Simulation summary

With TASK, we obtain for V_O–2F complex near the interface of a-La2O3 on a-SiO2 (0.5 Å into the amorphous La2O3 from interface 1) (remark: one site in one model; a metastable level in HSE06; the glass itself may hold the carrier; the same calculation in HSE06 missed its lab check) a thermodynamic charge-state transition energy (0/-1) measured from the valence band top of amorphous La2O3 of 4.56 eV.
Calculations on oxygen vacancy with incorporated nitrogen near the interface between amorphous La2O3 and the amorphous HfO2 beneath it (0.5 Å into the amorphous HfO2 from interface 1) with TASK (remark: one site in one model; includes a wider rearrangement of the stack; the same calculation in HSE06 missed its lab check) yield a thermodynamic charge-state transition energy (+5/+4) measured from the valence band top of amorphous La2O3 of 0.43 eV, a thermodynamic charge-state transition energy (+4/+3) measured from the valence band top of amorphous La2O3 of 1.72 eV, a thermodynamic charge-state transition energy (+4/-1) measured from the valence band top of amorphous La2O3 of 0.92 eV, a thermodynamic charge-state transition energy (+3/+1) measured from the valence band top of amorphous La2O3 of 0.75 eV and a thermodynamic charge-state transition energy (+1/-1) measured from the valence band top of amorphous La2O3 of 0.68 eV.